Simulation summary

Compound & Functional & Remark & Result \\
\hline
gas-phase reaction TaH4 → TaH3 + H & a collision-limit estimate on r2SCAN-D4//PBE0-D3(BJ) & not checked against measurements; spin-orbit coupling is treated only roughly & log10(k∞,max/s⁻¹) at 200 °C -16.1; log10(k∞,max/s⁻¹) at 300 °C -10.4; log10(k∞,max/s⁻¹) at 400 °C -6.4 \\
reaction Ti(CH3CH(CH2)CH3)F3* + H* → TiF3* + CH3CH(CH3)CH3* on Al-terminated γ-TiAl(110) & harmonic transition-state theory on r2SCAN+rVV10//rev-vdW-DF2 & the same calculation in rev-vdW-DF2 missed its lab check on barriers; the energy of spin polarization is rev-vdW-DF2's; a much lower path may exist; the slab's lower magnetic state isn't used & log10 of the reverse rate coefficient in s⁻¹ per surface site at 300 °C, for unit coverages of the reacting species 6.2 \\